Task: estimate the RPBE result for boron impurity at the CSL Σ3 (111)[1-10] symmetric tilt boundary in face-centred cubic iridium (0.77 nm² per solute atom) (remark: the same calculation in r2SCAN missed its lab check).
Answer: solute binding energy at the most stable site relative to an interstitial site in bulk Ir, negative if bound 0.02 eV